Task: estimate the r²SCAN result for the Mo(Al) defect in V₂AlC (#194) (remark: not checked against measurements).
Answer: solution energy (against bulk Mo and bulk Al) 1.11 eV

Task: estimate the r2SCAN+rVV10 on r2SCAN geometries result for interstitial La in borosilicate glass at 4 B : 15 Si (charge q = +1, EF − E_VBM = Eg/2, mean of the per-cell minimum-energy sites) (remark: not checked against measurements; the glass is a bond-switching model).
Answer: solution energy (against bulk La) -1.58 eV and solution energy (against a free La atom) -5.79 eV

Q: What does HSE06 on r2SCAN geometries give for an isolated Ir atom dissolved in low-density a-SiO₂ (charge q = -1, EF − E_VBM = Eg/2, mean of the per-cell minimum-energy sites) (remark: not checked against measurements; the glass is a bond-switching model)?
A: The solution energy (against a free Ir atom) is -0.43 eV.

Q: What does RPBE on r2SCAN geometries give for a substitutional vanadium impurity at the Al site in PtAl₂ (#225) (remark: not checked against measurements)?
A: The solution energy (against bulk V and bulk Al) is 1.44 eV.

Q: What does HSE06 on r2SCAN geometries give for an Ni atom dissolved interstitially in amorphous Y₂Si₂O₇ (charge q = -1, EF − E_VBM = Eg/2, mean of the per-cell minimum-energy sites) (remark: not checked against measurements; a learned potential made the glass)?
A: The solution energy (against a free Ni atom) is -0.53 eV.

Q: What does r²SCAN give for a single Ag atom inserted into an amorphous SiN:H network with 20 at.% H (charge q = -1, EF − E_VBM = Eg/2, mean of the per-cell minimum-energy sites) (remark: not checked against measurements; the glass is a bond-switching model)?
A: The solution energy (against bulk Ag) is 1.83 eV and the solution energy (against a free Ag atom) is -1.05 eV.

Q: What does RPBE on r2SCAN geometries give for Na on Si's site in RhSi (Pnma) (rich limits set by the pure elements or spontaneous vacancies, ignoring other compounds) (remark: not checked against measurements)?
A: The solution energy (Rh-rich, Na from bulk Na) is 1.70 eV and the solution energy (Si-rich, Na from bulk Na) is 3.28 eV.

Q: What does optB86b-vdW on r2SCAN geometries give for the Li(Si) defect in Ni₃Si (#221) (element-rich limits at μi = μi(pure element) or where a vacancy formation energy reaches zero, other compounds neglected) (remark: not checked against measurements)?
A: The solution energy (Ni-rich, Li from bulk Li) is 0.15 eV and the solution energy (Si-rich, Li from bulk Li) is 1.95 eV.

Task: estimate the RPBE on rescaled r2SCAN geometries result for the Nᵢ defect in RuTi (#221) (lowest-energy site, N coordinated by 2 Ru and 4 Ti, relative to gas-phase N₂) (remark: not checked against measurements).
Answer: solution energy (without zero-point energy) 0.19 eV and solution energy (with zero-point energy from r2SCAN) 0.22 eV

Q: What does optB86b-vdW on r2SCAN geometries give for the Pd(Ni) defect in NiSi₂ (#225) (element-rich limits at μi = μi(pure element) or where a vacancy formation energy reaches zero, other compounds neglected) (remark: not checked against measurements)?
A: The solution energy (Ni-rich, Pd from bulk Pd) is 0.71 eV and the solution energy (Si-rich, Pd from bulk Pd) is -0.28 eV.

Q: What does r²SCAN give for an extra Rh atom in amorphous SiO2 with one OH group to six Si (charge +1, Fermi level at mid-gap, mean over cells' lowest sites) (remark: not checked against measurements; the glass is a bond-switching model)?
A: The solution energy (against bulk Rh) is 3.17 eV and the solution energy (against a free Rh atom) is -2.24 eV.

Task: estimate the optB86b-vdW on r2SCAN geometries result for V on Ti's site in TiSi (Pnma) (rich limits set by the pure elements or spontaneous vacancies, ignoring other compounds) (remark: not checked against measurements).
Answer: solution energy (Ti-rich, V from bulk V) 0.86 eV and solution energy (Si-rich, V from bulk V) -0.69 eV

Task: estimate the DD-PBE0 on r2SCAN geometries result for an Co atom dissolved interstitially in amorphous Ta₂O₅ (charge q = +2, EF − E_VBM = Eg/2, mean of the per-cell minimum-energy sites) (remark: not checked against measurements; a learned potential made the glass).
Answer: solution energy (against a free Co atom) -5.41 eV

Q: What does DD-PBE0 on r2SCAN geometries give for an In atom dissolved interstitially in amorphous La₂O₃ (charge q = +3, EF − E_VBM = Eg/2, mean of the per-cell minimum-energy sites) (remark: not checked against measurements; a learned potential made the glass; the glass settled further in some cells)?
A: The solution energy (against a free In atom) is -2.51 eV.

Task: estimate the PBEsol on r2SCAN geometries result for interstitial Au in RuSi (Pm-3m) (remark: not checked against measurements; it pushes an atom of Si off its site).
Answer: solution energy (against bulk Au) 8.47 eV

Q: What does HSE06 on r2SCAN geometries give for an extra Co atom in amorphous sp²-bonded BN (charge state q = 0, lowest-energy site per supercell, averaged over supercells) (remark: not checked against measurements; the glass is a bond-switching model; the glass settled further in some cells; charge or spin leaves the guest in some cells; an electronic state is unsure)?
A: The solution energy (against a free Co atom) is -2.13 eV.

Task: estimate the PBEsol on r2SCAN geometries result for a substitutional zinc impurity at the boron site in TiB₂ (P6/mmm) (rich limits from the elemental reference phases or the onset of spontaneous vacancy formation, neglecting secondary compound phases) (remark: not checked against measurements; may not be converged with the cell's size).
Answer: solution energy (Ti-rich, Zn from bulk Zn) 2.41 eV and solution energy (B-rich, Zn from bulk Zn) 4.11 eV

Q: What does RPBE on rescaled r2SCAN geometries give for the Bᵢ defect in ZrC (#225) (ground-state configuration, B adjacent to 3 C and 1 Zr, for B₂H₆ reacting to give dissolved B and free H₂) (remark: not checked against measurements)?
A: The solution energy (without zero-point energy) is 2.53 eV and the solution energy (with zero-point energy from r2SCAN) is 2.23 eV.

Q: What does DD-PBE0 on r2SCAN geometries give for an Mo atom dissolved interstitially in amorphous As₂Se₃ (charge q = +3, EF − E_VBM = Eg/2, mean of the per-cell minimum-energy sites) (remark: not checked against measurements; a learned potential made the glass; the guest binds to a flaw of the glass in some cells)?
A: The solution energy (against a free Mo atom) is -4.29 eV.

Task: estimate the r2SCAN on r2SCAN+rVV10 geometries result for one HF molecule in boron-doped amorphous silica (4 B per 15 Si, Si₃₀B₈O₇₂ supercell) (lowest-energy site in one cell, centered 2.59 Å from the nearest atom of the pristine glass, shortest contact H–O 1.69 Å) (remark: not checked against measurements; the glass is a bond-switching model).
Answer: solution energy (from the free gas, negative if bound) -0.45 eV

Q: What does optB86b-vdW on r2SCAN geometries give for the Reᵢ defect in VN (#187) (remark: not checked against measurements; it pushes an atom of V off its site)?
A: The solution energy (against bulk Re) is 11.36 eV.

Q: What does r²SCAN give for interstitial B in WN (Pm-3m) (most stable site, B next to 6 W, B taken from α-rhombohedral B) (remark: not checked against measurements)?
A: The solution energy (without zero-point energy) is -0.28 eV.

Task: estimate the PBEsol on r2SCAN geometries result for the Na(Mo) defect in MoP (#187) (remark: not checked against measurements).
Answer: solution energy (against bulk Na and bulk Mo) 2.83 eV

Task: estimate the rev-vdW-DF2 on r2SCAN+rVV10 geometries result for one HF molecule in a-GeO₂ (lowest-energy site in one cell, centered 2.54 Å from the nearest atom of the pristine glass, shortest contact H–O 1.59 Å) (remark: not checked against measurements; a learned potential made the glass).
Answer: solution energy (from the free gas, negative if bound) -0.51 eV